Computed values

DFT-r2SCAN run on Sr2MgPoO6 (space group C2/m), neutral Po-on-Sr antisite, 30-atom cell, from the pure elements finished: formation energy = 5.5 eV
DFT-PBEsol run on rhombohedral Ge7Si4C3 (space group R3m), neutral vacant Si site (site 2 of 4), 42-site supercell, all Δμ = 0 relative to the elemental phases finished: formation energy = -0.1 eV
optB88-vdW run on Pd4GeSe8 (space group I-4m2), neutral Ge-on-Se antisite (3-fold site), 26-atom cell, from the pure elements (remark: doubtful: it includes the strain energy of another functional's geometry) finished: formation energy = 0.1 eV
DFT-PBEsol run on Ni2Zr3Ge4 (space group C2/m), neutral Zr vacancy (8-fold site), 27-atom cell, from the pure elements finished: formation energy = 2.6 eV
DFT-PBEsol run on rhombohedral Fe3Co2Ga3 (space group R3m), neutral antisite Co on the Ga sublattice (site 3 of 3), 48-site supercell, all Δμ = 0 relative to the elemental phases (remark: doubtful) finished: formation energy = 0.9 eV
DFT-PBEsol run on rhombohedral In6NP4As (space group R3), neutral antisite As on the In sublattice (site 1 of 4), 24-site supercell, all Δμ = 0 relative to the elemental phases finished: formation energy = 1.5 eV
r2SCAN+rVV10 run on orthorhombic Pb2CdTe3 (space group Immm), neutral antisite Te on the Pb sublattice, 30-site supercell, all Δμ = 0 relative to the elemental phases (remark: doubtful: it includes the strain energy of another functional's geometry) finished: formation energy = 2.0 eV
SevenNet-l3i5 (machine-learned potential) run on ZrFe12 (space group Immm), neutral Fe vacancy (site 3 of 3), 26-atom cell, Fe-rich finished: formation energy = 1.1 eV
DFT-PBEsol run on HfAlC2 (space group P4/mmm), neutral C vacancy (next to 4 Al and 2 Hf), 32-atom cell, from the pure elements finished: formation energy = -3.0 eV
DFT (LDA) run on trigonal Bi2InSb3Te9 (space group P3m1), neutral F in an interstitial position, 45-site supercell, all Δμ = 0 relative to the elemental phases (remark: doubtful: it includes the strain energy of another functional's geometry) finished: formation energy = -2.6 eV
r2SCAN+SOC run on La2BiTe (space group I41/amd), neutral Bi-on-Te antisite, 32-atom cell, from the pure elements (remark: doubtful: it includes the strain energy of another functional's geometry) finished: formation energy = 1.0 eV
DFT-r2SCAN run on trigonal CaPt6B2 (space group P-31m), neutral Ca self-interstitial, 27-site supercell, all Δμ = 0 relative to the elemental phases finished: formation energy = -2.6 eV
DFT-PBEsol run on hexagonal ZrRh3Ge2 (space group P63/mmc), neutral O in an interstitial position, 36-site supercell, all Δμ = 0 relative to the elemental phases finished: formation energy = -1.4 eV
DFT-r2SCAN run on trigonal Sc3ZnAl3Ge2 (space group P31m), neutral vacant Ge site, 27-site supercell, all Δμ = 0 relative to the elemental phases finished: formation energy = 2.4 eV
DFT-PBEsol run on rhombohedral Ti3Rh4Au (space group R-3m), neutral antisite Au on the Rh sublattice (11-fold site), 32-site supercell, all Δμ = 0 relative to the elemental phases finished: formation energy = 1.2 eV
r2SCAN+rVV10 run on tetragonal Cs3RbBr4 (space group I4/mmm), neutral O in an interstitial position, 32-site supercell, all Δμ = 0 relative to the elemental phases finished: formation energy = 1.1 eV
DFT-PBEsol run on tetragonal Mn2Pt9Sn (space group P4/mmm), neutral vacant Pt site (site 2 of 4), 24-site supercell, all Δμ = 0 relative to the elemental phases finished: formation energy = 1.8 eV
DFT-r2SCAN run on rhombohedral SrMgNiGa (space group R3m), neutral antisite Ga on the Ni sublattice, 32-site supercell, all Δμ = 0 relative to the elemental phases finished: formation energy = -0.3 eV
DFT-PBEsol run on tetragonal Ti2Ni9Zn (space group P4/mmm), neutral vacant Ni site (site 2 of 4), 48-site supercell, all Δμ = 0 relative to the elemental phases finished: formation energy = 2.1 eV
GAM run on GeSi2 (space group P63/mmc), neutral Ge vacancy, 36-atom cell, Si-rich (remark: doubtful: it includes the strain energy of another functional's geometry) finished: formation energy = 2.3 eV
DFT-r2SCAN run on tetragonal Ta2Ru5Co (space group P4/mmm), neutral vacant Ta site (next to 4 Co and 8 Ru), 32-site supercell, all Δμ = 0 relative to the elemental phases (remark: doubtful: the cells may be in different spin or electronic states, so their differences needn't come from the stated change) finished: formation energy = 3.9 eV
DFT-PBEsol run on BaZnCr2O8 (space group R-3), neutral Zn vacancy, 48-atom cell, from the pure elements finished: formation energy = 6.7 eV
DFT-HSE06 run on monoclinic Cd2Hg2S3Te (space group Pm), neutral antisite Hg on the Te sublattice, 32-site supercell, all Δμ = 0 relative to the elemental phases (remark: doubtful: it includes the strain energy of another functional's geometry) finished: formation energy = 1.5 eV
DFT-PBEsol run on monoclinic In4Ga2As3Sb3 (space group Pm), neutral antisite Ga on the As sublattice (site 2 of 3), 24-site supercell, all Δμ = 0 relative to the elemental phases finished: formation energy = 1.1 eV